First-principles data

Task: estimate the DFT (r2SCAN) result for Y at the [12̄10](101̄2) STGB in hcp Ru (tilt axis [12̄10], boundary plane (101̄2)) (one impurity atom per 0.69 nm²) (remark: not checked against measurements).
Answer: free-surface segregation energy from a substitutional site in bulk Ru (negative if bound) (solute left where the cleavage finds it) -2.51 eV